{"compound": "ordered Ba₀.₅Ca₀.₅", "space_group": "Pmmn", "method": "DFT-PBEsol", "remark": "doubtful", "electron-phonon coupling parameter": 0.353, "electron MFP at 300 K [nm]": 4.234}
{"compound": "In1 Mg2 N1", "space_group": "R-3m", "method": "DFT-r2SCAN", "V/N [Å³/atom]": 17.0}